With r2SCAN+rVV10, we obtain for the reaction Zr-O + NH3 → Zr-NH2 + H-O of one molecule with one Zr-O bond in amorphous phase of ZrSiO4 (at a 2.19 Å Zr–O bond taken as representative, attacked Zr coordinated to 7 O, leaving O to 1 Si and 2 Zr at angles of 102° and 105° to the bond, IS with the molecule adjacent) (remark: a learned potential made the glass; other bonds change too) a distance from the attacked Zr to the leaving O of 2.22 Å, a distance from the attacked Zr to the molecule's N of 3.79 Å, a distance from the molecule's N to the transferred H of 1.02 Å and a distance from the leaving O to the transferred H of 3.76 Å.